Calculated properties

MVS predicts that Ba3Ag3AuIn2 in Cm (-1% biaxial strain in the (100) plane) has a density of states N(E) averaged over approximately E_F ± 0.2 eV of 0.676 states/eV per atom.

SOGGA11-X gives CSe2 in P42/mnm (at 4 GPa) a calculated minimum vertical band gap of 3.999 eV.

HISS predicts that Ir2Pd2SbAs in P4mm has a calculated bandgap of 0.00 eV.

GGA-PBEsol predicts that BaLa2Nb2O9 in I4/mmm (+0.5% uniaxial strain along [100]) has an electron band mass of 0.42 m_e.

rVV10 gives C4H10F4PbS2 in P21/c, monoclinic a calculated minimum vertical band gap of 2.221 eV.

optB88-vdW gives SrB6 in Pm-3m a mean atomic volume of 10.5 Å^3/atom.

GGA-PBEsol predicts that Ba3 Ni4 O8 Sr1 in Imm2, orthorhombic (uniaxial strain ∥ [001]: -1%) (remark: doubtful) has a hole conductivity effective mass (directional harmonic mean) of 1.187 m_e.

BEEF-vdW predicts that Al1 C2 Hf7 N2 in Pmm2, orthorhombic (at 12 GPa) has a calculated bandgap of 0.00 eV.

GGA-PBEsol gives Al1 Co1 Ir1 Mn1 in F-43m, cubic a mean atomic volume of 12.4 Å^3/atom.

PBEsol0 predicts that C3H6CrN2O6 in P21/m, monoclinic (-2.25% equibiaxial strain in (001), other strain components zero) has a calculated bandgap of 3.58 eV.

r2SCAN+D3(BJ) predicts that S5 Se3 Sn2 Zr2 in P3m1, trigonal (at 4 GPa) has a mean atomic volume of 21.8 Å^3/atom.

PET-OMat-S (machine-learned potential) gives IrMgIn3 in Pm-3m a min. optical phonon freq. at Γ (imag. as negative) of 41.10 1/cm.

r2SCAN+rVV10 gives Hf2 Se1 Te5 Zr1 in P3m1, trigonal a density of states N(E) averaged over approximately E_F ± 0.2 eV of 0.184 states/eV per atom.

BEEF-vdW gives Co3 Cr1 in Pm-3m, cubic a formation energy per atom of 0.11 eV atom⁻¹.

r²SCAN gives P2 Pt2 Y1 in P4/nmm, tetragonal a density of states N(E) averaged over approximately E_F ± 0.2 eV of 0.219 states/eV per atom.

r2SCAN+D3(BJ) gives Al3 B1 N2 Sb2 in Pm, monoclinic a formation energy per atom of -0.34 eV atom⁻¹.

HSE gives MgCu2-type ScAl2 a mean atomic volume of 18.1 Å^3/atom.

vdW-DF-cx gives Mg1 Mn5 Se6 in P-62m, hexagonal a magnetization M of 2.07 μB/atom.

GGA-PBEsol predicts that Ag1 Mo1 Ru5 W1 in Amm2, orthorhombic (biaxially strained by +0.8% in the (001) plane) (remark: doubtful: the average over energy may be far from the value at the Fermi level itself, and can even change the other way) has a density of states N(E) averaged over approximately E_F ± 0.2 eV of 0.792 states/eV per atom.

GGA-PBEsol predicts that Cu1 Pt12 Ti3 in P4/mmm, tetragonal has a mean atomic volume of 14.6 Å^3/atom.

r2SCAN+rVV10 gives Al1 Co2 Rh2 Ti2 Zn1 in P-4m2, tetragonal a density of states N(E) averaged over approximately E_F ± 0.2 eV of 0.570 states/eV per atom.

GGA-PBEsol predicts that MgCo6GaC2 in Fm-3m (+3% uniaxial strain along [111], other dimensions held) has a magnetization M of 0.10 μB/atom.

HSE gives Ca4SbBr5 in C2/m (+3% uniaxial strain along [010]) an electron band mass of 0.49 m_e.

SCAN predicts that Ge2 Nb2 Si1 Ti3 Zr1 in Amm2, orthorhombic (biaxially strained by +2.4% in the (010) plane) has a density of states N(E) averaged over approximately E_F ± 0.2 eV of 0.331 states/eV per atom.

MACE-MPA-0 (machine-learned potential) predicts that Ga2 Mg3 Pd4 in P-3m1, trigonal (biaxially strained by -2.4% in the (0001) plane) has a mean atomic volume of 15.4 Å^3/atom.

GW (G₀W₀@PBE) gives CsNa2As in Fm-3m a calculated minimum vertical band gap of 1.203 eV.

GGA-PBEsol gives Al1 As1 Cs1 H1 in P3m1, trigonal (biaxially strained by +0.8% in the (0001) plane) a calculated minimum vertical band gap of 1.741 eV.

PBEsol+DMFT gives Mn1 S6 V2 in C2/m, monoclinic a largest screened d-shell local moment in the paramagnetic phase of 1.234 μ_B, a largest unscreened (instantaneous) d-shell local moment of 2.152 μ_B and a quasiparticle mass enhancement of 2.405.

LDA gives Ag4 C1 Se6 Si1 in Pm, monoclinic (remark: doubtful: it relaxed to a cell whose proportions differ from the given one's by over 8%) a density of states N(E) averaged over approximately E_F ± 0.4 eV of 0.134 states/eV per atom.

HSE predicts that S1 Se3 Te1 Zn5 in R3m, rhombohedral has a calculated bandgap of 0.00 eV.

MS1 gives Ca1 O8 Pb1 Y4 in F-43m, cubic a calculated bandgap of 3.37 eV.

PET-OMat-S (machine-learned potential) gives Fe1 Ir3 V2 in Cmmm, orthorhombic a formation energy per atom of -0.42 eV atom⁻¹.